Calculated properties

## amorphous Al50Si50 oxide
r²SCAN+rVV10 results
remark: a learned potential made the glass
Born effective charge averaged over Al atoms: 2.72 e
Born effective charge averaged over O atoms: -1.68 e
Born effective charge averaged over Si atoms: 3.17 e

## Ge35Si26Se39 glass
r²SCAN+rVV10 results
remark: a learned potential made the glass
Born effective charge averaged over Ge atoms: 0.86 e
Born effective charge averaged over Se atoms: -1.68 e
Born effective charge averaged over Si atoms: 1.35 e